Simulation summary

formula, space group, functional, principal component of the electric field gradient at the oxygen site [×10²¹ V/m²], EFG asymmetry parameter η at the O site, O quadrupolar coupling constant C_Q (absolute value) [MHz], highest O NQR frequency [MHz]
triclinic C₄H₇N₅O, P1̄, r2SCAN+rVV10, -15.7, 0.12, 9.69, 2.90